Computed values

According to r2SCAN, WFe$_{22}$B$_{6}$ (F$\bar{4}$3m, no. 216) has a volume of 10.4 Å³/atom.

At the r²SCAN+U+rVV10 level, Ca2V3O8 (C2/m) shows a bulk modulus of 135 GPa.

According to r2SCAN, CrSi2-type TaGe$_{2}$ has a root-mean-square Fermi velocity of 4.74 10⁵ m/s, a plasma frequency along a of 3.82 eV, a plasma frequency along b of 3.82 eV and a plasma frequency along c of 3.88 eV.

According to r²SCAN+rVV10, Ba$_{3}$ZnO$_{4}$ (0001) (R$\bar{3}$c, no. 167) has a surface energy of 0.69 J/m2.

According to r²SCAN, Reuss's bound at 300 K, Ca$_{3}$YZn$_{4}$ (Amm2, no. 38) has a Reuss bulk modulus at 300 K by r2SCAN of 36.5 GPa.

According to r²SCAN+U, Y$_{2}$FeGaO$_{6}$ (P2$_{1}$/c, no. 14) has a largest atomic moment of 3.99 μB, a magnetisation of 0.00 T and a lead of parallel spins over the best other order of -13 meV per magnetic atom.

At the Boltzmann equation in PET-MAD, on a structure that the potential relaxed and DFT didn't, with Mg's mass set to 55.9 level, Mg2P2O7 (P21/c) (temperature: 300, mass of: Mg, mass: 55.9) shows a mean lattice thermal conductivity at 300 K by the Boltzmann equation in a learned potential, with one element's mass changed of 2.17 W/(m K), a lattice thermal conductivity in its best direction at 300 K by the Boltzmann equation in a learned potential, with one element's mass changed of 2.53 W/(m K), a lattice thermal conductivity in its worst direction at 300 K by the Boltzmann equation in a learned potential, with one element's mass changed of 1.73 W/(m K), a ratio of the best direction's lattice thermal conductivity to the worst's at 300 K by the Boltzmann equation in a learned potential, with one element's mass changed of 1.46, a mean lattice thermal conductivity with one isotope of each element at 300 K by the Boltzmann equation in a learned potential, with one element's mass changed of 2.18 W/(m K) and a mean width of the phonons, as a share of their frequency, at 300 K by the Boltzmann equation in a learned potential, with one element's mass changed of 5.43 %.

At the r²SCAN+D4 level, LaTa2SbO9 (Cmcm) shows a shear modulus of 56 GPa and a Young's modulus of 150 GPa.